DFT results

The band of the bend of OH bonded to Ge (mixed with the antisymmetric N-C stretch of CH3 bonded to N; rock of CH3 bonded to N; one mode per cell) at the reacting site after the step O-H* + Hf(NMe2)4 → O-Hf(NMe2)3* + HNMe2 on Ge(100)-(2×1) surface made up of H–Ge–Ge–OH dimers with all OH groups on one side of the row (computational cell 1.3 nm² in area) was studied in PBEsol (remark: not checked against measurements; another conformer than in r2SCAN+rVV10; the product may have lower forms; rough, from few k-points), where its per-cell infrared absorption intensity summed over x and y in the surface plane equals 50 km/mol.
Within ωB97M(2) with measured sublimation enthalpies and rev-vdW-DF2's formation energy of the solid, the reaction Ti(N(CH3)2)3Cp(g) + SiH3CH3(g) → TiSi(s) + 3 CH3NCH2(g) + 5/2 C2H4(g) + CH4(g) (remark: the same calculation in ωB97M-V missed its lab check) is found to have a heat of reaction at 298 K (ΔH) of 3.45 eV.
Within HSE06 on r2SCAN geometries, an O atom (bonded to 1 In and 2 Ga; 2.53 Å from the defect) at interstitial H (charge -1; as H on metal; nearest metals Ga at 1.6 Å, In at 2.5 Å, In at 2.8 Å, In at 3.0 Å and Ga at 3.2 Å) in amorphous indium gallium oxide with an atomic In:Ga ratio of 2:1 (remark: such values missed their lab check; a learned potential made the glass; usually not the lowest form at this charge; the sign means little, as η is near 1) is found to have a ¹⁷O QCC (C_Q) of -5.55 MHz.
Within HSE06 on r2SCAN geometries, a Ga atom (bonded to 4 O at 1.86 to 1.90 Å) in a-InGaZnO (In:Ga:Zn = 1:4:1) (quenched structure 5, no defects) (remark: such values missed their lab check; a learned potential made the glass; the sign means little, as η is near 1) is found to have a ⁷¹Ga quadrupolar coupling constant C_Q of 18.0 MHz.
A surface Hf atom (bonded to 4 O, 2 F and H; 1.1 Å below the adsorbate-free surface's top heavy atom) beside intact adsorbed SiH4 on F-terminated monoclinic HfO2(001) (7.6 bridging F/nm²) (coverage 0.95 × 10¹⁴ cm⁻²) was studied in PBEsol ΔSCF on r2SCAN+rVV10 geometries (remark: its lab check passed, but had no case like this; one of several forms of this termination; the surface is metastable, as it has a lower form; its calibration, in a metal, may not carry over; less sure for a transition metal in a compound), where its Hf 4f7/2 binding energy (referenced to the vacuum level of the adsorbate-free surface, calibrated to one measured line) equals 22.28 eV.
An ordered alloy with Nb on 1 of 16 Ru sites in Ru (P63/mmc) (neutral Ru15Nb cell of symmetry P-6m2, in tension along [0001], other stresses relaxed) was studied in r²SCAN, where its lateral strain ε_lat parallel to [2-1-10] at 1% axial extension equals -0.2 %, its lateral strain ε_lat parallel to [2-1-10] at 2.5% axial extension equals -0.5 %, its lateral strain ε_lat parallel to [2-1-10] at 5% axial extension equals -1.0 %, its lateral strain ε_lat parallel to [2-1-10] at 7.5% axial extension equals -1.4 %, its lateral strain ε_lat parallel to [2-1-10] at 8.8% axial extension equals -1.6 % and its lateral strain ε_lat parallel to [2-1-10] at 10% axial extension equals -1.8 %.
An O atom (bonded to 2 Ga and 1 Zn; 2.71 Å from the defect) at an O vacancy holding one H (charge -1; as H on metal; the missing O was bonded to 3 Ga; nearest metals Ga at 1.5 Å, Ga at 2.0 Å, Zn at 2.7 Å, Ga at 2.8 Å and Zn at 3.4 Å) in amorphous gallium zinc oxide with an atomic Ga:Zn ratio of 2:1 was studied in LAK on r2SCAN geometries (remark: such values missed their lab check; a learned potential made the glass; metals trap two of the electrons), where its ¹⁷O QCC (C_Q) equals -4.75 MHz.
Those unreacted N-H bonds that were held in place (4 per cell) around the step N-H* + HfCl4 → N-HfCl3* + HCl on AlN(10-10) surface with each top-layer Al capped by one NH2 and each top-layer N by one H (computational cell 0.9 nm² in area) was studied in finite-field PBEsol (remark: not checked against measurements; each bond is taken as a local mode), where its total IR intensity of their stretching modes before the reaction step (electric field normal to the surface) equals 92 km/mol.